{"compound": "LaScTl₂Se₄", "space_group": "#10", "system": "Cd_Tl (site 2 of 2), on 1 of 8 sublattice sites", "method": "DFT (r2SCAN)", "net spin magnetisation per cell [μ_B]": 1, "largest local spin magnetic moment μ_spin [μ_B]": 0.353}
{"compound": "gamma-Ge₃N₄", "system": "Re_Ge (6-fold site), on 1 of 12 sublattice sites", "method": "r²SCAN+rVV10", "net spin magnetisation per cell [μ_B]": 3, "largest local spin magnetic moment μ_spin [μ_B]": 1.681}
{"compound": "FeSeO₄", "space_group": "#31", "system": "N_O (site 1 of 3), 12.5% N doping", "method": "TASK", "remark": "not the ground state", "net spin magnetisation per cell [μ_B]": 9, "largest local spin magnetic moment μ_spin [μ_B]": 4.082}
{"compound": "Na₃Fe₃Se₆H₂O₂₂", "space_group": "#1", "system": "pair in the close arrangement", "method": "DFT (r2SCAN)", "net spin magnetisation per cell [μ_B]": 13, "largest local spin magnetic moment μ_spin [μ_B]": 4.076}
{"compound": "Ta₂MoVS₈", "space_group": "#25", "system": "Cl_S (next to 2 Ta and 1 V), 6.25% Cl doping", "method": "HSE12s", "remark": "doubtful: the cells may be in different spin or electronic states, so their differences needn't come from the stated change", "net spin magnetisation per cell [μ_B]": 3.914}
{"compound": "Mg₃BN₃", "space_group": "#123", "system": "Ag_Mg (4-fold site), on 1 of 24 sublattice sites", "method": "DFT (r2SCAN)", "net spin magnetisation per cell [μ_B]": 0.926, "largest local spin magnetic moment μ_spin [μ_B]": 0.268}
{"compound": "defect antifluorite Li₆CoO₄", "system": "Mn_Li (site 2 of 2), 8.33% Mn doping", "method": "PBEsol+SOC", "net spin magnetisation per cell [μ_B]": 9.992, "largest local spin magnetic moment μ_spin [μ_B]": 3.933, "highest atom-resolved orbital moment m_L in absolute value [μ_B]": 0.194}
{"compound": "CaN₆", "space_group": "#70", "system": "Se_N (2-fold site), on 1 of 36 sublattice sites", "method": "DFT (PBEsol)", "net spin magnetisation per cell [μ_B]": 1, "largest local spin magnetic moment μ_spin [μ_B]": 0.283}
{"compound": "TiS2", "space_group": "I4/m", "system": "neutral S vacancy (site 1 of 2), 36-atom cell", "method": "r²SCAN+D3(BJ)-ATM", "remark": "doubtful: the moment doesn't fit the electron count, so bands are partly filled on this k-mesh", "net spin magnetisation per cell [μ_B]": 0.667, "largest local spin magnetic moment μ_spin [μ_B]": 0.401}
{"compound": "Cd₂Zn₅S₇", "space_group": "#160", "system": "Hᵢ⁰, cell size N_atoms = 42", "method": "DFT (LDA)", "remark": "doubtful: the moment doesn't fit the electron count, so bands are partly filled on this k-mesh", "net spin magnetisation per cell [μ_B]": 0.867, "largest local spin magnetic moment μ_spin [μ_B]": 0.285}
{"compound": "HfTi₃Ni₄Si₄", "space_group": "#215", "system": "Ni_Si⁰ (site 2 of 2), cell size N_atoms = 24", "method": "mBJ", "remark": "doubtful", "net spin magnetisation per cell [μ_B]": 0.427, "largest local spin magnetic moment μ_spin [μ_B]": 0.174}
{"compound": "Rb3LaCl6", "space_group": "R-3", "system": "S substituting for Cl, 1 in 18", "method": "AM05", "net spin magnetisation per cell [μ_B]": 1, "largest local spin magnetic moment μ_spin [μ_B]": 0.498}
{"compound": "Sr2ZnO3", "space_group": "Immm", "system": "P substituting for O (next to 1 Zn), 1 in 15", "method": "DFT (PBEsol)", "net spin magnetisation per cell [μ_B]": 1, "largest local spin magnetic moment μ_spin [μ_B]": 0.317}
{"compound": "SiO₂", "space_group": "#36", "system": "H_O (site 2 of 5), on 1 of 16 sublattice sites", "method": "DFT (PBEsol)", "net spin magnetisation per cell [μ_B]": 1, "largest local spin magnetic moment μ_spin [μ_B]": 0.094}
{"compound": "Sr3VN3", "space_group": "Cmcm", "system": "neutral V vacancy, 28-atom cell", "method": "DFT (r2SCAN)", "net spin magnetisation per cell [μ_B]": 3, "largest local spin magnetic moment μ_spin [μ_B]": 0.519}
{"compound": "ZnTe", "system": "Ni_Zn, on 1 of 27 sublattice sites", "method": "DFT (r2SCAN)", "net spin magnetisation per cell [μ_B]": 2, "largest local spin magnetic moment μ_spin [μ_B]": 1.149}